Computed values

We ran r²SCAN on tetragonal ZnCu$_{2}$MgLa (#119) and found that its plasma frequency is 5.48 eV, its rms Fermi velocity is 6.06 ×10⁵ m/s, its resistivity times mean free path is 10.3 ×10⁻¹⁶ Ω m², its lowest plasma frequency is 5.42 eV, its highest plasma frequency is 5.50 eV and its resistivity times mean free path along best axis is 10.2 ×10⁻¹⁶ Ω m².

When trigonal IrMn$_{2}$Te$_{6}$ (#162) is calculated with r2SCAN+rVV10, the plasma frequency is 2.47 eV, the rms Fermi velocity is 4.65 ×10⁵ m/s, the resistivity times mean free path is 41.1 ×10⁻¹⁶ Ω m², the lowest plasma frequency is 2.27 eV, the highest plasma frequency is 2.57 eV and the resistivity times mean free path along best axis is 38.6 ×10⁻¹⁶ Ω m².

We ran r²SCAN on tetragonal Al$_{2}$GaV$_{5}$ (#139) and found that its plasma frequency is 3.22 eV, its rms Fermi velocity is 2.53 ×10⁵ m/s, its resistivity times mean free path is 13.2 ×10⁻¹⁶ Ω m², its lowest plasma frequency is 3.14 eV, its highest plasma frequency is 3.26 eV and its resistivity times mean free path along best axis is 12.5 ×10⁻¹⁶ Ω m².

When MgMnIr4Ga2 (P4/mmm) is calculated with r²SCAN, the plasma frequency is 4.16 eV, the rms Fermi velocity is 4.95 ×10⁵ m/s, the resistivity times mean free path is 15.1 ×10⁻¹⁶ Ω m², the lowest plasma frequency is 4.04 eV, the highest plasma frequency is 4.22 eV and the resistivity times mean free path along best axis is 15.0 ×10⁻¹⁶ Ω m².

We ran r²SCAN on BaSrCa4 (F-43m) and found that its plasma frequency is 0.93 eV, its rms Fermi velocity is 2.19 ×10⁵ m/s, its resistivity times mean free path is 150 ×10⁻¹⁶ Ω m² and its spin polarisation of current is 49 %.

We ran r²SCAN on Sc4RhAl12 (Im-3m) and found that its plasma frequency is 3.37 eV, its rms Fermi velocity is 5.31 ×10⁵ m/s and its resistivity times mean free path is 24.4 ×10⁻¹⁶ Ω m².

When hexagonal BiIn (#176) is calculated with r2SCAN+rVV10, the plasma frequency is 4.38 eV, the rms Fermi velocity is 6.91 ×10⁵ m/s, the resistivity times mean free path is 18.8 ×10⁻¹⁶ Ω m², the lowest plasma frequency is 4.22 eV, the highest plasma frequency is 4.67 eV and the resistivity times mean free path along best axis is 16.2 ×10⁻¹⁶ Ω m².

We ran r²SCAN on hexagonal Co$_{3}$YGeB (#191) and found that its plasma frequency is 2.28 eV, its rms Fermi velocity is 2.73 ×10⁵ m/s, its resistivity times mean free path is 29.8 ×10⁻¹⁶ Ω m², its lowest plasma frequency is 1.84 eV, its highest plasma frequency is 2.96 eV and its resistivity times mean free path along best axis is 18.8 ×10⁻¹⁶ Ω m².

We ran r²SCAN on monoclinic Pt$_{2}$Ni$_{6}$Ge (#12) and found that its plasma frequency is 4.52 eV, its rms Fermi velocity is 3.26 ×10⁵ m/s, its resistivity times mean free path is 9.76 ×10⁻¹⁶ Ω m², its lowest plasma frequency is 4.01 eV, its highest plasma frequency is 5.15 eV and its resistivity times mean free path along best axis is 7.15 ×10⁻¹⁶ Ω m².

When monoclinic Ni$_{3}$Cr$_{4}$Zr$_{2}$C$_{3}$ (#15) is calculated with r²SCAN, the plasma frequency is 1.74 eV, the rms Fermi velocity is 1.53 ×10⁵ m/s, the resistivity times mean free path is 26.6 ×10⁻¹⁶ Ω m², the lowest plasma frequency is 1.16 eV, the highest plasma frequency is 2.00 eV and the resistivity times mean free path along best axis is 19.9 ×10⁻¹⁶ Ω m².

We ran r²SCAN on orthorhombic Al$_{2}$Pt$_{5}$Si (#55) and found that its plasma frequency is 4.26 eV, its rms Fermi velocity is 5.16 ×10⁵ m/s, its resistivity times mean free path is 15.1 ×10⁻¹⁶ Ω m², its lowest plasma frequency is 3.72 eV, its highest plasma frequency is 4.73 eV and its resistivity times mean free path along best axis is 13.8 ×10⁻¹⁶ Ω m².

When cubic IrTa$_{3}$ (#223) is calculated with r²SCAN, the plasma frequency is 3.86 eV, the rms Fermi velocity is 5.89 ×10⁵ m/s and the resistivity times mean free path is 19.7 ×10⁻¹⁶ Ω m².